First-principles data

hydroxylated α-cristobalite SiO2(101) (single silanols, 4.9 OH/nm²), band of the Si-O stretch of OH bonded to Si (mixed with the motion of the slab's own bonds; the higher in wavenumber of 2 such; 2 modes per cell) at the reacting site before the step O-HfCl3* + MeNH2 → O-HfCl2(NHMe)* + HCl (earlier: HfCl4 binds at O-H and loses Cl as HCl), computational cell 1.6 nm² in area / PBEsol / average bond length for the stretching mode: 1.623 Å